Simulation summary

At the PET-OMat-S+D3(BJ) (machine-learned potential) level, the (11-20) surface of Hg4ZnTe5 in R3m (6.8 Å film) shows a specific surface energy of 0.30 J m-2.

According to PET-OMAD-S+D3(BJ) (machine-learned potential), the (0001) face of β-Sn3N4 in P6_3/m, no. 176 (8.7 Å film) has a specific surface energy of 1.94 J m-2.

At the SevenNet-0 (machine-learned potential) level, the (11-20) face of In3GaAlP5 in R3m, no. 160 (6.1 Å film) shows a specific surface energy of 0.57 J m-2.

At the GGA-PBE level, the (110) face of tetragonal SiS2 (9.7 Å film) (remark: doubtful: it includes the strain energy of another functional's geometry) shows a specific surface energy of 0.59 J m-2.

At the GGA-PBEsol level, the (001) surface of B33 ZrNi in Cmcm (12.2 Å film) (remark: doubtful: it includes the strain energy of another functional's geometry) shows a specific surface energy of 2.35 J m-2.

According to r2SCAN+rVV10, the (0001) face of TaGe2 in P6_222, no. 180 (9.0 Å film) (remark: doubtful: it includes the strain energy of another functional's geometry) has a specific surface energy of 2.14 J m-2.

At the GGA-PBE level, the (11-20) face of MgInAlO4 in R3m, no. 160 (6.6 Å film) (remark: doubtful: it includes the strain energy of another functional's geometry) shows a specific surface energy of 1.13 J m-2.

At the GGA-PBE level, the (001) face of NaGdO2 in I4_1/amd, no. 141 (5.3 Å film) shows a specific surface energy of 0.66 J m-2.

According to GGA-PBEsol, the (001) face of karrooite (MgTi2O5) in Cmcm, no. 63 (10.1 Å film) (remark: doubtful: it includes the strain energy of another functional's geometry) has a specific surface energy of 1.28 J m-2.

According to PET-MAD-S 1.6 (machine-learned potential), the (100) face of RhNiAs in P4/nmm, no. 129 (8.9 Å film) has a specific surface energy of 1.58 J m-2.

At the non-SCC DFTB (tight binding) level, the (0001) surface of alpha-quartz SiO2 in P3121 (5.5 Å film) shows a specific surface energy of 1.60 J m-2. In the lab, SiO2 (quartz, P3121) shows a mean surface energy of 0.78 J/m² (powder).

According to SevenNet-0 (machine-learned potential), the (110) face of bcc Fe in Im-3m, no. 229 (9.8 Å film) has a specific surface energy of 1.19 J m-2. Experiment gives Fe (Im-3m) a mean surface energy of 1.95 J/m² (in ultra high vacuum or helium).

According to GGA-PBEsol, the (11-20) face of AgCrSeTe in R3m, no. 160 (7.5 Å film) (remark: doubtful: it includes the strain energy of another functional's geometry) has a specific surface energy of 0.56 J m-2.

At the GGA-PBE level, the (100) face of tetragonal Heusler FeRh2Sb (6.1 Å film) shows a specific surface energy of 1.46 J m-2.

At the LDA level, the (100) surface of MoP2 in C2/m (11.1 Å film) (remark: doubtful: it includes the strain energy of another functional's geometry) shows a specific surface energy of 1.83 J m-2.

At the PET-OMAD-S (machine-learned potential) level, the (100) face of Zn4Se2TeS in I-42m, no. 121 (5.7 Å film) shows a specific surface energy of 0.33 J m-2.

At the PET-MAD-S 1.6 (machine-learned potential) level, the (100) face of alpha-WP2 (14.9 Å film) shows a specific surface energy of 1.58 J m-2.

According to vdW-DF-cx, the (010) surface of HfTiO4 in Pc (14.2 Å film) (remark: doubtful: it includes the strain energy of another functional's geometry) has a specific surface energy of 1.25 J m-2.

At the GGA-PBE level, the (001) face of B20 PtAl (4.9 Å film) shows a specific surface energy of 1.35 J m-2.

At the MACE-MPA-0 (machine-learned potential) level, the (010) face of HfNbO4 in Pmmn, no. 59 (7.2 Å film) shows a specific surface energy of 0.76 J m-2.

At the PET-OMAD-S+D3(BJ) (machine-learned potential) level, the (11-20) surface of Cd5S4Se in R3m (4.2 Å film) shows a specific surface energy of 0.55 J m-2.

At the PET-OMat-S (machine-learned potential) level, the (110) face of Co2Cu in I4/mmm, no. 139 (9.0 Å film) shows a specific surface energy of 2.19 J m-2.

According to RPBE, the (100) face of ferroelectric orthorhombic HfO2 (7.8 Å film) (remark: doubtful: it includes the strain energy of another functional's geometry) has a specific surface energy of 0.86 J m-2.

According to GGA-PBE, the (010) face of orthorhombic CuSe2 (9.3 Å film) has a specific surface energy of 0.13 J m-2.